## K<sub>2</sub>MgGeSeS<sub>3</sub> [Cm]
DFT-HSE06 results
remark: doubtful: it includes the strain energy of another functional's geometry
enthalpy of mixing ΔH<sub>mix</sub> from the I-42m end members K<sub>2</sub>MgGeSe<sub>4</sub> and K<sub>2</sub>MgGeS<sub>4</sub>: 3.709 meV per atom